r²SCAN gives the (100) surface of LiBaN [Pnma] an ionization potential of 1.60 eV.
r2SCAN+U gives PdCr2O6 [Pnnm] a theoretical energy gap of 0.75 eV.
r2SCAN+rVV10 predicts that CCl2F2 [Fdd2] has a magnetic moment per atom of 0.00 μB/atom.
HSE predicts that SrAl2As2O7 [R32] has a theoretical E_g (direct) of 5.71 eV.